Computed values

According to r2SCAN+rVV10, Na$_3$SrNbO$_5$ [C2/m, No. 12] has a D$_{calc}$ of 3.90 g cm⁻³, a ΔE vs. competing phases of 41 meV atom⁻¹ and a cohesive energy of the solid of 5.18 eV/atom.

According to PBEsol+DMFT at 600 K with a fixed double counting, paramagnetic, Y$_3$Fe$_2$Si$_3$ [Cmcm, No. 63] (double counting: fixed, kelvin: 600) has a DMFT-calculated electronic gap of the paramagnet of 0.0 eV, a DMFT mass enhancement of 1.6, a γ per formula unit (DMFT) of 16.3 mJ/(mol K²), a largest long-lived local moment along one axis in paramagnetic DMFT of 0.7 μ_B and a maximum DMFT instantaneous local moment √⟨m_z²⟩ of 1.96 μ_B.

At the r2SCAN+U level, FeGaRh$_2$O$_6$ [P$\bar{6}$m2, No. 187] shows an E$_f$ of -1.43 eV/atom.

According to DD-r2SCANH with spin-orbit coupling, BiAlO3 [Cm] has a DD-r2SCANH minimum direct gap minus fundamental gap of 0.45 eV.

At the HSE06 level, CsCuF$_4$ [I4/mcm, No. 140] shows a computed energy gap of 3.25 eV.

According to r2SCAN+rVV10, Ba$_3$Si$_6$O$_{12}$N$_2$ [P$\bar{3}$, No. 147] has a D$_{calc}$ of 4.25 g cm⁻³, a ΔE vs. competing phases of -21 meV atom⁻¹ and a cohesive energy of the solid of 6.44 eV/atom.

According to r²SCAN, GdPtCu$_3$Be [R3m, No. 160] has a G of 37.5 GPa and an elastic modulus of 103 GPa.

According to PBEsol, CeNH [F$\bar{4}$3m, No. 216] has a computed smallest direct band-gap energy E$_g$,dir of 1.63 eV.

According to r²SCAN, Ti$_3$SnB$_4$ [R$\bar{3}$m, No. 166] has an average volume per atom of 11.2 Å^3/atom.

At the r²SCAN level, Na3V3O6(BO3)2 [Cc] shows a D$_{calc}$ of 3.28 g cm⁻³, a ΔE vs. competing phases of 69 meV atom⁻¹ and a cohesive energy of the solid of 5.64 eV/atom.

At the HSE06 level, RbMg$_4$Sb$_3$ [P4/mmm, No. 123] shows a computed smallest direct band-gap energy E$_g$,dir of 1.60 eV.

At the r²SCAN level, MgP$_4$ [P2$_1$/c, No. 14] shows an E$_f$ of -0.40 eV/atom.

At the HSE06+D3 level, Li2PbO2 [Imm2] shows a net magnetization of 0.00 Bohr magnetons per atom.

At the r²SCAN level, Mn$_2$Ni$_4$AlSi [P4/mmm, No. 123] shows an E$_f$ of -0.48 eV/atom.

According to r2SCAN+rVV10, SrBe$_2$P$_2$ [I4/mmm, No. 139] has an average volume per atom of 16.7 Å^3/atom.

At the r²SCAN level, HoMgCu$_2$Zn$_2$ [Imm2, No. 44] (remark: 4f moments left out) shows a net magnetization of 0.00 Bohr magnetons per atom.